Simulation summary

| crystal | space group | system | functional | remark | lowest zone-center optical phonon frequency (negative if imaginary) [1/cm] |
|---|---|---|---|---|---|
| Bi1 Ga6 P2 Sb3 | P3m1, trigonal | - | SevenNet-0 (machine-learned potential) | - | 23.67 |
| Ca4Sn3O10 | I4/mmm | - | SevenNet-0 (machine-learned potential) | - | -124.1 |
| Al1 Mg2 Pt1 | P63/mmc, hexagonal | - | HSE06 | - | 74.75 |
| In1 P1 S1 Zn1 | R3m, rhombohedral | - | PBEsol | - | 58.08 |
| Co1 Pd2 Pt1 | Pmm2, orthorhombic | - | PBEsol | - | 94.06 |
| K2 Li2 P2 Sr1 | R-3m, rhombohedral | - | MACE-MPA-0 (machine-learned potential) | - | 65.87 |
| Al1 Cu8 | C2/m, monoclinic | - | PET-OMat-S (machine-learned potential) | - | 139.8 |
| Ga1 O3 Sc1 | R-3, rhombohedral | constrained to the ScAlO3 lattice | MACE-MPA-0 (machine-learned potential) | - | 170.6 |
| Mn5 P3 | I4/mcm, tetragonal | - | PBEsol | - | 25.53 |
| TiW2CuCo8 | P3m1 | - | MACE-MPA-0 (machine-learned potential) | - | 48.97 |
| Co1 Fe3 Mn1 | I4mm, tetragonal | - | SevenNet-l3i5 (machine-learned potential) | doubtful: it relaxed to a cell whose proportions differ from the given one's by over 8% | 138.1 |
| Hf1 In1 Pd2 | P4/mmm, tetragonal | -0.8% biaxial strain parallel to (001) | r²SCAN | - | 85.60 |
| Mo4 N4 Ta1 | I4/m, tetragonal | - | PBEsol | - | -133.0 |
| Al1 As1 C2 Hf4 | P-6m2, hexagonal | - | PET-OMat-S (machine-learned potential) | - | 62.42 |
| Cu1 Ge1 Sn2 Sr1 | I4mm, tetragonal | - | PET-OMat-S (machine-learned potential) | - | 66.84 |
| RaAgSF | P4/nmm | - | PBEsol | - | 46.98 |
| Mo3 Ta4 | R3m, rhombohedral | - | EAM (force field) | - | 104.0 |
| Nb5 Te2 | I4/mmm, tetragonal | - | rVV10 | - | 21.56 |
| wurtzite CdS | - | -1% biaxial strain parallel to (10-10) | PBEsol | - | 41.10 |
| In2 Nb3 Zn1 | P4/mmm, tetragonal | - | PBEsol | - | 75.41 |
| Cd1 Cr1 O6 Sn1 Sr1 | F-43m, cubic | - | MACE-MPA-0 (machine-learned potential) | - | -238.8 |
| Sc8 Si1 | I4/mmm, tetragonal | - | MACE-MPA-0 (machine-learned potential) | - | 88.88 |
| Au1 Ba1 Ga1 Pd1 | R3m, rhombohedral | - | SevenNet-0 (machine-learned potential) | - | 58.30 |
| CrRh2 | Pnma | - | MACE-MPA-0 (machine-learned potential) | - | 93.98 |